First-principles data

[DD-r2SCAN] ferroelectric orthorhombic hafnium oxide, substitutional W impurity at the Hf site, global-minimum configuration found for each charge state (remark: not checked against measurements): lowest principal value of the elastic dipole (positive if it expands the crystal) (charge +2, Fermi level at the valence band top) = -11.7 eV, middle principal value of the elastic dipole (positive if it expands the crystal) (charge +2, Fermi level at the valence band top) = -8.2 eV, highest principal value of the elastic dipole (positive if it expands the crystal) (charge +2, Fermi level at the valence band top) = -0.4 eV
[HSE06 ΔSCF on r2SCAN+rVV10 geometries] gaseous (tert-butyl)tris(dimethylamido)tin (Sn(tBu)(NMe2)3), C atom (bonded to 3 H and C; one of 3 alike), single molecule in vacuum: core-level C 1s binding energy (from the vacuum level, calibrated to one measured line) = 290.34 eV, core-level C 1s binding-energy shift (relative to C bonded to 4 H in gaseous CH4) = -0.50 eV
[DFT-LDA] polar orthorhombic HfO2 (space group 29) with cation-site Pb at 6.25% and compensating O vacancies on 3.12% of the O sublattice, at zero stress, single quasirandom Hf30Pb2O62 supercell without domain walls, tensor axes: 1 long axis, 3 along P (P = 0 in fluorite) (remark: not checked against measurements): piezoelectric constant e33 = -1.39 C/m², piezoelectric constant e31 = -1.34 C/m², piezoelectric constant e32 = -1.56 C/m², piezoelectric constant e15 = -0.16 C/m², piezoelectric constant e24 = 0.61 C/m²
[B3LYP-D4/C-PCM] HF-induced Ge–Cl bond rupture in Ge(OH)3-Cl in aqueous media, associative pathway, 3 additional explicit waters, etchant concentration 1 mol/L (remark: this method missed its lab check): Gibbs energy rise at 25 °C (between the two points that set ωB97M-V's barrier) = 32.3 kJ/mol
[r2SCAN+rVV10] Al0.67Sc0.33N in the NaCl (B1) structure containing 2.08% yttrium on the metal sites, zero pressure, one Al31Sc16YN48 SQS (remark: this method missed its lab check): energy relative to the wurtzite phase = 112.5 meV per formula unit
[PBEsol ΔSCF on r2SCAN+rVV10 geometries] Ir(111) slab with a p(2×2) array of O adatoms in threefold fcc positions (¼ monolayer), W atom (bonded to 6 F, and to O of the surface) of intact adsorbed WF6, θ = 0.98 nm⁻² (remark: its lab check passed, but had no case like this; partly dissociated, with a bond stretched by over 18%; its calibration, in a metal, may not carry over; a bond of the surface opens; less sure for a transition metal in a compound): core-level W 4f7/2 binding energy (from the Fermi level, calibrated to one measured line) = 34.44 eV
[r²SCAN] a-InGaZnO4 at a low density of 5.24 g/cm³, In atom (bonded to 4 O and 1 H; to 5 O without the defect; 1.81 Å from the defect) at an O vacancy holding one H (charge -1; as H on metal; the missing O was bonded to 1 In and 2 Zn; nearest metals Zn at 1.9 Å, In at 2.4 Å, Zn at 2.8 Å, Ga at 3.2 Å and Ga at 3.4 Å) (remark: not checked against measurements; a learned potential made the glass; metals trap two of the electrons, and in HSE06 such forms are almost never as stable as charge +1; without the cell's charged background, about 0.2 eV higher per unit of positive charge; with the core hole its sign may differ): initial-state In 1s binding-energy shift (relative to its element's mean in the defect-free film) = 0.54 eV, initial-state In 1s binding-energy shift (relative to the same atom without the defect) = 0.41 eV
[r2SCAN+rVV10] Sc-substituted AlN in the layered hexagonal phase, kept flat, with Sc at 4.17% cation-site occupancy, zero pressure, one Al46Sc2N48 SQS (remark: not checked against measurements): energy relative to the wurtzite phase = 196.0 meV per formula unit
[PBE0-D3(BJ)//ωB97X-D3(BJ)] dissociative electron attachment to gas-phase TeH(SiH3) yielding H⁻ and Te(SiH3) (remark: not checked against measurements): thermochemical threshold energy at 0 K = 2.07 eV
[r²SCAN] amorphous In2O3, O atom (bonded to 4 In; 3.01 Å from the defect) at an O vacancy holding two H (charge +2; as one H on metal and a hydroxyl; the missing O was bonded to 4 In; nearest metals In at 2.0 Å, In at 2.1 Å, In at 2.7 Å, In at 2.8 Å and In at 3.8 Å) (remark: such values missed their lab check; a learned potential made the glass): quadrupole coupling C_Q of ¹⁷O = 1.97 MHz, field-gradient asymmetry η = 0.58
[r²SCAN] carbon in Fd-3m, C knock-on, one simulation of a primary knock-on atom with 4 bonds to carbon, 0 K cell of 184 atoms, launched with 61.6 eV roughly 3° off [110] and 37° from head-on toward a bonded neighbor, launch line passing 0.1 Å from the carbon atom 2.5 Å ahead (remark: not checked against measurements; run without spin, though a magnetic state lies lower): energy stored in the relaxed damage = 25.61 eV
[r2SCAN+rVV10] 1,3-butadiene adsorbed on α-cristobalite SiO2(101) with 4.9 single silanols per nm², intact molecule, surface coverage 0.61 nm^-2: shortest nonbonded distance from adsorbate C to surface H = 2.23 Å